Simulation summary

crystal  symmetry  case  method  remark  result
Nb2N  P-31m  H trapped at a vacancy of Nb, H next to 3 Nb and 1 N  r2SCAN meta-GGA  not checked against measurements  interstitial H–vacancy binding energy without zero-point correction (positive = attractive) 0.42 eV; E_b of interstitial H to the vacancy (with ZPE, E_b > 0 for attraction) 0.37 eV
Ti(CH3C(CH2)CH3)Br3 adsorbed on Al-terminated γ-TiAl(110)  -  -  optB88-vdW//rev-vdW-DF2  the same calculation in rev-vdW-DF2 missed its lab check; some starts fell apart, so it may be short-lived  formation energy referenced to solid Ti and gas-phase HBr, CH4 and H2 -3.01 eV
rhombohedral LaAlO3  R-3c  interstitial Na, in the lowest form on its migration path  GGA-PBEsol  rough, as the host's stress is far from linear; not checked against measurements  relaxation volume ΔV_rel of the +1 charge state, Fermi energy at the valence band edge 16.1 Å^3; relaxation volume ΔV_rel of the +1 charge state, Fermi energy at the conduction band edge 14.9 Å^3
gas-phase fragmentation of the rearranged MoSF4⁺ cation to F⁺ and neutral MoSF3  -  -  ωB97M-V//ωB97X-D3(BJ)  not checked against measurements; unsure, as CCSD(T) disagrees  0 K dissociation energy 10.90 eV
Si2H6* → SiH3SiH2* + H* on Rh(111) precovered with 6.0 Cl/nm²  -  slab area 1.01 × 10⁻¹⁴ cm² per cell  harmonic transition-state theory on optB88-vdW//rev-vdW-DF2  the same calculation in rev-vdW-DF2 missed its lab check on clean surfaces' barriers; a bond is so stretched that an adsorbate may be little more than its pieces; an adsorbed state may be short-lived; the saddle has no imaginary mode on a rigid slab; the saddle is mainly another motion than the bond's breaking  log₁₀(k_−1/s⁻¹), reverse step, per site with θ = 1 for each reacting adsorbate, T = 300 °C -8.9
silicon-doped wurtzite Al0.75Sc0.25N (6.25% of the cation sites) with 2.08% compensating cation vacancies  -  fully relaxed Al32Sc12Si3N48 supercell, one special quasi-random structure  HSE06 hybrid DFT  the same calculation in r2SCAN+rVV10 missed its lab check  electromechanical coupling factor kt² 16.3 %
Cl solute at the Σ5(210)[001] STGB in fcc Cu  -  Γ = 1/0.86 atoms/nm²  r2SCAN meta-GGA  only its sign was checked against measurements  Δ(2γ_int) per solute atom in the Rice-Wang model, solute in the as-cleaved position (negative = embrittling) -2.92 eV; Δ(2γ_int), solute left at its as-cleaved site -0.55 J m-2
stack of SiO2 on Si(001) under 1.5% biaxial tension  -  interface #2  HSE06 hybrid DFT  one small model of the interface; this method missed its lab check  valence-band offset between Si and amorphous SiO2, positive when the Si VBM is higher 4.28 eV; electron barrier height from the Si CBM to the amorphous SiO2 CBM 2.32 eV
first intermediate in the aqueous cleavage of the Ge-Si bond of GeHF2-SiH3 (a cluster model of SiGe) by F⁻  -  3 further explicit waters, etchant at 1 mol/L, associative path; at this point: adduct  B3LYP-D4/C-PCM  -  Ge–Si distance to the leaving group 2.389 Å
aqueous-phase reaction between SiH2F(GeH3) and H2O2 forming H2O and SiHF(OH)(GeH3)  -  1 M in pure H2O, no dissociation, no explicit solvent waters  ωB97M-V/C-PCM//B3LYP-D4  checked against only a few measurements  ΔG_rxn at 25 °C -437.3 kJ mol⁻¹
clean TiN (100) facet  -  reaction [C2H3O2]* + Ru(dmbd)(CO)3 → [C2H3O2]Ru(dmbd)(CO)2* + CO (Ru(dmbd)(CO)3 = tricarbonyl(2,3-dimethylbutadiene)ruthenium) at a full inhibitor layer of acetic acid (bound by AcOH → C2H3O2* + ½ H2; 5.6 per nm²), 1.78 nm² of surface per supercell  rev-vdW-DF2//r2SCAN+rVV10  not checked against measurements; from a constrained structure, not a true saddle  apparent activation energy relative to the separated reactants 4.12 eV
bare, unpassivated (0001) surface of the α polymorph of Al2O3  -  N atom (bonded to 2 C and W, and to Al of the surface; one of 2 alike) of intact adsorbed W(NtBu)2(NMe2)2, coverage = 0.73/nm2  PBEsol ΔSCF on r2SCAN+rVV10 geometries  its lab check passed, but had no case like this  BE(N 1s) relative to E_vac of the surface prior to adsorption (single-line experimental calibration) 404.22 eV
gas-phase reaction Nb(N(CH3)2)5 → Nb(CH3NCH2)(N(CH3)2)3 + HN(CH3)2  -  -  ωB97M(2)//PBE0-D3(BJ)  not checked against measurements  ΔH_rxn at 298 K 81.4 kJ mol⁻¹
β-Si3N4  -  substitutional zinc on the silicon site (Zn_Si), μ_tot(q = +1) = 1 μB, μ_tot(q = 0) = 2 μB  r2SCAN meta-GGA  the spin is unsure; a lower electronic state was found; one charge would lose its carrier to a band; from an extrapolated curve; such values missed their lab check  ΔE_rel at q = +1, initial geometry q = 0 4.94 eV
reaction of liquid water with Ge(SiH3)(OH)2-H (a cluster model of SiGe) that breaks the Ge-H bond  -  associative reaction in pure water with 3 more waters included explicitly  LC-ωPBE-D3(BJ)/SMD//B3LYP-D4  this method missed its lab check; in ωB97M-V/SMD it lies below a neighboring minimum, so is no barrier from that side  Gibbs energy change at 25 °C on going from the separated reactants to transition state 1 (Ge-O formation accompanied by 2 H transfers) 95.2 kJ mol⁻¹
gas-phase dissociation Al(OEt)2 → Al(OEt) + OEt  -  -  ωB97M-V//ωB97X-D3(BJ)  not checked against measurements; a structure keeps a stray imaginary mode  bond dissociation energy at 0 K 2.45 eV
4H-SiC(0001), with one H on each top Si atom  -  etch step (*C)SiH3 + H(g) → *C• + SiH4(g) (H• breaking the last Si-C back bond, from the Si side; once the site has reacted with 2 H2), 0.98 nm² cell  r2SCAN+rVV10  on the hexagonally stacked one of this polytype's two terraces; other bonds change too; charges from the smooth valence density  net atomic charge of the reacting C in the TS from Bader analysis -2.48 e; net atomic charge of the reacting Si in the TS from Bader analysis 2.45 e; net atomic charge of the reacting H in the TS from Bader analysis -0.23 e
Br⁻ + MoClBr⁺ ion-pair channel of gas-phase MoClBr2 under electron impact  -  -  B2GP-PLYP-D3(BJ)//ωB97X-D3(BJ)  not checked against measurements  0 K thermochemical limit for the reaction 8.62 eV
gas-phase dissociative electron attachment e⁻ + MoCp(allyl)(CO) → MoCp(CO) + allyl⁻  -  -  PBE0-D3(BJ)//ωB97X-D3(BJ)  not checked against measurements; a ground state's spin is unsure  0 K thermochemical limit for the reaction 2.91 eV
monoclinic HfO2  P2_1/c  titanium interstitial (Ti_i), ground-state configuration along the migration path  GGA-PBEsol  not checked against measurements  minimum principal component of the elastic dipole tensor, charge state +2, Fermi level at the valence band maximum (positive for expansion) -3.2 eV; middle principal elastic dipole moment at charge +2, Fermi level at VBM (sign convention: positive expands the crystal) 8.5 eV; P_1 in the +2 charge state for E_F = E_v (elastic dipole principal values ordered P_1 ≥ P_2 ≥ P_3, positive for dilatation of the crystal) 20.1 eV
one Cl atom replacing one O atom in amorphous In-Ga-Zn oxide (In:Ga:Zn atomic ratio 4:1:1)  -  charge +1, as a chloride ion, with Cl bonded to In at 2.57 Å, In at 2.64 Å, In at 2.87 Å, In at 2.94 Å  r2SCAN meta-GGA  a learned potential made the glass  highest harmonic vibrational frequency of the defect atoms (host fixed) 284 cm⁻¹; Bader effective charge of that Cl -0.67 e
tetragonal CaIrSi3  I4mm  after r2SCAN structural relaxation  r2SCAN + Boltzmann transport with a constant relaxation time  this method missed its lab check on Hall coefficients for a constant mean free path  initial slope dρ_H/dB of the ordinary Hall resistivity for B ∥ a at 295 K (negative if electron-like) 2.90 ×10⁻¹⁰ m³/C; ordinary weak-field Hall coefficient at 295 K with the field along the c axis (negative for electron-like carriers) 0.278 ×10⁻¹⁰ m³/C; orientation-averaged normal Hall coefficient at 295 K (low field, negative for n-type conduction) 2.03 ×10⁻¹⁰ m³/C
the gas-phase dissociation Hf(OMe)2 → Hf(OMe) + OCH3  -  -  CCSD(T)//ωB97X-D3(BJ)  not checked against measurements  bond dissociation energy at 0 K 5.27 eV
tetragonal Ru2Al3  I4/mmm  Ru–Al vacancy pair  GGA-PBEsol  the same calculation in r2SCAN missed its lab check on diffusion in compounds; uses lower magnetic states in which it wasn't relaxed  effective defect formation energy in the stoichiometric compound at 300 °C 3.58 eV